Simulation summary

r²SCAN run on Y2Al3Sn4 (space group Cmce) finished: formation energy per atom = -0.3 eV/atom
r²SCAN run on Au₄RhBa₇ (space group Cm) finished: formation energy per atom = -0.6 eV/atom
r²SCAN+rVV10 run on CdSe (cadmium(II) selenide) (space group P6₃/m) finished: formation energy per atom = -0.6 eV/atom; vs experiment: CdSe (P63mc): formation enthalpy -136.1 kJ/mol (298 K)
r²SCAN+rVV10 run on Mo₂SBr₂ (space group Cmcm) finished: formation energy per atom = -0.8 eV/atom